Computed values

DFT (PBE) run on cadmium germanium nitride [P21/c, No. 14] (remark: doubtful) finished: hole effective mass (harmonic mean over directions) = 1.383 m_e
revPBE run on lead titanium tin oxide Pb2TiSnO6 [Pmm2, No. 25], (100) in-plane biaxial strain of +1.5%, no out-of-plane cell relaxation (remark: doubtful) finished: hole effective mass (harmonic mean over directions) = 0.698 m_e
DFT (PBE) run on CdInAlS4, sheet (remark: doubtful) finished: hole effective mass (harmonic mean over directions) = 0.742 m_e
DFT (PBE) run on ordered Sn0.25Si0.75O2 [Cmmm, No. 65], +2% equibiaxial strain in (001) finished: hole effective mass (harmonic mean over directions) = 1.485 m_e, E_strained − E_unstrained = 7.844 meV per atom, average in-plane stress (tensile positive) = 6.832 GPa